Simulation summary

crystal, symmetry, system, method, remark, result
tetragonal Sr3Ru2O7, -, -, PBE, -, magnetic moment per atom 0.33 μ_B/atom
orthorhombic Co2Cu2Al, "Imm2, No. 44", -, PET-OMat-S (machine-learned potential), -, cell volume per atom 11.8 Å³ per atom
trigonal Mg3Zn2CdS3Se3, "P31m, No. 157", +2.4% uniaxial strain along [0001], HSE06@PBE, -, calculated band gap 2.71 eV
hexagonal Nb2TaMoP4, "P-6m2, No. 187", on the lattice of W2TaMoP4, PBE, -, mean distance to the closest neighbouring atom 2.476 Å; mean Nb-site bond distance (CN = 6) 2.497 Å
tetragonal Er4Co3Ga16, "P4/mmm, No. 123", -, PBE, -, formation energy -0.50 eV atom⁻¹
orthorhombic Sr2Pt5Mg5, "Amm2, No. 38", -, PBEsol, -, DOS within ~0.4 eV of EF 0.385 states/eV per atom
tetragonal FeCo2CSn, "P4/mmm, No. 123", -, PBEsol, -, magnetic moment per atom 0.45 μ_B/atom
Ga3V3N8, P-6, -, PBEsol, -, cell volume per atom 12.8 Å³ per atom
orthorhombic Co4Pd3Ni, "Amm2, No. 38", "-3% biaxial strain in the (001) plane, other dimensions held", PBEsol, -, magnetic moment per atom 1.06 μ_B/atom
AlGa4, P4/nbm, -, AM05, -, formation energy 0.05 eV atom⁻¹
rhombohedral InGaNSb, "R3m, No. 160", -, PBEsol, -, lattice parameter a 3.877 Å; lattice parameter c 19.77 Å; mass density 6.200 g/cm³; mean distance to the closest neighbouring atom 2.181 Å; shortest Sb–X distance (X in the first shell) 2.567 Å; distance from antimony to the furthest atom in its first coordination sphere 2.863 Å
cubic perovskite CaZrO3, -, at 1.5 GPa, r2SCAN, doubtful, hole conductivity effective mass (directional harmonic mean) 1.279 m_e